DFT results

compound; space group; method; V/N [Å3/atom]
Cr2SbO6; #12; r2SCAN+U; 10.3
Rb2Zn3Ga3As6; #155; PBEsol; 24.4